* HfGe2N4 (P4122), (110) surface: DFT (r2SCAN) E_surf 1.41 J/m^2
* Cd3MnO4 (I4/mmm), element: O: r2SCAN+U, harmonic single-axis r.m.s. atomic displacement √⟨u²⟩ of O at T = 298 K (r2SCAN with Hubbard U) 0.093 Å